Calculated properties

With r2SCAN+rVV10, we obtain for ScP2Se6 (space group R3) a density of states at the Fermi level of 0.64 per eV per atom.